Calculated properties

Crystal, System, Functional, Remark, Result
pristine Ru(0001), "RuO4 adsorbed on a full inhibitor layer of octylphosphonic acid (bound by OctPO3H2 → PC8H18O3* + ½ H2; 5.7 per nm²), less one molecule per cell,, cell footprint 1.57 nm²", transition-state theory on optB88-vdW//r2SCAN+rVV10, "not checked against measurements; the adsorbed precursor is ionized, so this holds only at about one per cell; the reference layer relaxed to a lower form; with estimated vibrations", Arrhenius activation energy of molecular desorption (250 °C) 1.36 eV; log10 of the rate constant of molecular desorption in s⁻¹ (150 °C) -0.8; log10 of the rate constant of molecular desorption in s⁻¹ (250 °C) 2.3; log10 of the rate constant of molecular desorption in s⁻¹ (350 °C) 4.4
amorphous HfO2 with 6.7×10¹⁴ OH/cm², "SiH3Cl adsorbed, cell footprint 1.19 nm²", transition-state theory on optB88-vdW//r2SCAN+rVV10, not checked against measurements; one patch of a glass that a learned potential made, Arrhenius activation energy of molecular desorption (250 °C) 0.48 eV; log10 of the rate constant of molecular desorption in s⁻¹ (150 °C) 11.4; log10 of the rate constant of molecular desorption in s⁻¹ (250 °C) 12.5
pristine W(110), "WOCl4 adsorbed on a full inhibitor layer of (dimethylamino)trimethylsilane (bound by SiMe3(NMe2) → SiC5H14N* + ½ H2; 2.0 per nm²), less one molecule per cell,, cell footprint 1.48 nm²", transition-state theory on r2SCAN+rVV10, not checked against measurements; with estimated vibrations, Arrhenius activation energy of molecular desorption (400 °C) 4.67 eV; log10 of the prefactor of molecular desorption in s⁻¹ (400 °C) 17.7; log10 of the rate constant of molecular desorption in s⁻¹ (250 °C) -27.3; log10 of the rate constant of molecular desorption in s⁻¹ (400 °C) -17.2; log10 of the rate constant of molecular desorption in s⁻¹ (550 °C) -10.9
bare Mo(110), "MoCl5 adsorbed on a full inhibitor layer of phenylphosphonic acid (bound by PhPO3H2 → PC6H6O3* + ½ H2; 2.0 per nm²), 1.54 nm² cell", transition-state theory on optB88-vdW//r2SCAN+rVV10, "not checked against measurements; each molecule is taken to wait as the bound ion; the adsorbed precursor is ionized, so this holds only at about one per cell; with estimated vibrations", Arrhenius activation energy of molecular desorption (400 °C) 2.42 eV; log10 of the rate constant of molecular desorption in s⁻¹ (250 °C) -6.5; log10 of the rate constant of molecular desorption in s⁻¹ (400 °C) -1.3; log10 of the rate constant of molecular desorption in s⁻¹ (550 °C) 2.0
bare Cu(110), "tricarbonyl(trimethylenemethane)ruthenium adsorbed on a full inhibitor layer of aniline (bound by aniline → C6H6N* + ½ H2; 3.7 per nm²), 1.08 nm² cell", transition-state theory on optB88-vdW//r2SCAN+rVV10, not checked against measurements; with estimated vibrations, Arrhenius activation energy of molecular desorption (250 °C) 0.65 eV; log10 of the rate constant of molecular desorption in s⁻¹ (150 °C) 9.8; log10 of the rate constant of molecular desorption in s⁻¹ (250 °C) 11.3; log10 of the rate constant of molecular desorption in s⁻¹ (350 °C) 12.3
"methylated amorphous SiO2 (a model of SiOCH), with 2.8 Si-CH3 and 1.4 OH per nm²", "tricarbonyl(trimethylenemethane)ruthenium adsorbed on a full inhibitor layer of (3-aminopropyl)triethoxysilane (bound by APTES + H* → SiC7H18NO2* + C2H6O; 0.7 per nm²), 1.45 nm² cell", transition-state theory on optB88-vdW//r2SCAN+rVV10, not checked against measurements; one patch of a glass that a learned potential made; the slab may have a lower form; with estimated vibrations, Arrhenius activation energy of molecular desorption (250 °C) 0.77 eV; log10 of the rate constant of molecular desorption in s⁻¹ (150 °C) 8.4; log10 of the rate constant of molecular desorption in s⁻¹ (250 °C) 10.1; log10 of the rate constant of molecular desorption in s⁻¹ (350 °C) 11.3
clean TiN(100) surface, "Mo(CO)6 adsorbed on a full inhibitor layer of 2,2,6,6-tetramethyl-3,5-heptanedione (enol) (bound by Hthd → C11H19O2* + ½ H2; 1.7 per nm²), less one molecule per cell,, cell footprint 1.78 nm²", transition-state theory on rev-vdW-DF2//r2SCAN+rVV10, not checked against measurements; its electronic state is in doubt; with estimated vibrations, Arrhenius activation energy of molecular desorption (250 °C) 1.07 eV; log10 of the rate constant of molecular desorption in s⁻¹ (150 °C) 6.1; log10 of the rate constant of molecular desorption in s⁻¹ (250 °C) 8.6; log10 of the rate constant of molecular desorption in s⁻¹ (350 °C) 10.2